ZrIrSi (Pnma, No. 62) by MACE-MPA-0 (machine-learned potential) -> heat of formation -1.15 eV/atom
Ti₂Co₃NiSiGe₃ (P1, No. 1), -2% uniaxial deformation along [100] by GGA-PBEsol -> V/N 13.2 Å³ per atom
SnPt₃S₈ (C2/m, No. 12) by MACE-MPA-0 (machine-learned potential) (remark: doubtful: it includes the strain energy of another functional's geometry) -> heat of formation -0.35 eV/atom
NiGaGe₂O₆ (R3, No. 146), constrained to the NiGaPb₂O₆ lattice by GGA-PBEsol -> total magnetic moment per atom 0.17 μB/atom
Pt2Rh3Al5 (P4/mmm) by r2SCAN meta-GGA -> heat of formation -1.09 eV/atom
In₅GaP₄Sb₂ (Pmm2, No. 25), -1.6% isotropic strain within the (010) plane by MACE-MPA-0 (machine-learned potential) -> strain energy E_s 4.412 meV atom⁻¹, average of the two in-plane principal stresses (tension taken as positive) -1.557 GPa
NaUO₄ (R3̄m, No. 166), +3.6% biaxial strain in (0001), no Poisson relaxation by GGA-PBEsol -> DOS near E_F (about ±0.2 eV) 0.446 states/eV per atom, strain energy E_s 32.07 meV atom⁻¹, average of the two in-plane principal stresses (tension taken as positive) 9.618 GPa
SrCaTi₄O₁₀ (P1, No. 1) by MACE-MPA-0 (machine-learned potential) (remark: without LO-TO splitting) -> highest phonon wavenumber at q = 0 (without LO–TO splitting) 862 1/cm
D022 VAl₃, +1% isotropic strain within the (110) plane by r2SCAN meta-GGA -> DOS near E_F (about ±0.2 eV) 0.217 states/eV per atom, mean Fermi velocity ⟨v_F⟩ 2.032 10⁵ m/s, strain energy E_s 2.965 meV atom⁻¹, average of the two in-plane principal stresses (tension taken as positive) 3.321 GPa
VZrPtS6 (P3m1), on the lattice of HfZrPtS6 by DFT-LDA -> total magnetic moment per atom 0.12 μB/atom
WS2 (P-6m2), at 3 GPa by rVV10 -> electron effective mass 0.58 m0
Nb3Co2NiSi3 (P3m1) by BEEF-vdW -> DOS near E_F (about ±0.2 eV) 0.463 states/eV per atom